Simulation summary

LiIn$_3$Cl$_6$ (#225); r²SCAN+rVV10; energy separation ΔE to the next valence band: 0.06 eV
EuAl$_2$AmO$_6$ (#44); r²SCAN; theoretical band gap: 0.00 eV
InGeSe3 (P-31m); r²SCAN+rVV10; principal EFG component V$_{zz}$ at the In site: -1.75 ×10²¹ V/m²; indium electric field gradient (EFG) asymmetry parameter: 0.00; magnitude of the In quadrupole coupling constant: 32.7 MHz; In NQR frequency ν$_{NQR}$ (highest line): 5.46 MHz; principal EFG component V$_{zz}$ at the Ge site: -6.87 ×10²¹ V/m²; germanium electric field gradient (EFG) asymmetry parameter: 0.00
La$_2$Co$_3$PtAs$_4$ (#115); r²SCAN; largest local spin moment inside an integration sphere: 1.66 Bohr magnetons
AgBiMoO$_5$ (#15); r²SCAN; m$_h$* along c: 0.16 m0; hole effective mass perpendicular to the bc plane: 12 m0; m$_h$* (∥ b): 36 m0
arsenic(III) selenide (#12); HSE06 + spin-orbit coupling; effective mass of holes m$_h$ along the highest-mass direction: 1.6 m0; hole DOS mass m$_{dh}$: 2.3 m0; N$_V$ (300 K): 8.9e+19 cm^-3
BaCeAuTeSe2 (Cmcm); r²SCAN+rVV10; Au–Se nearest-neighbor distance: 2.63 Å; Au–Te nearest-neighbor distance: 2.79 Å; Ce–Se nearest-neighbor distance: 3.02 Å; Ba–Se nearest-neighbor distance: 3.34 Å
Rb$_2$Hg$_3$Se$_4$ (#72); r²SCAN+rVV10 shifted to the HSE06 gap; theoretical offset of the absorption onset above the band gap: 0.27 eV; energy at which direct absorption first reaches 10 per micrometre: 3.07 eV; direct optical absorption coefficient α at λ = 589 nm: 0.00 per μm; η$_{max}$ of an ideal 0.5 μm thick solar cell (direct transitions only): 14.2 %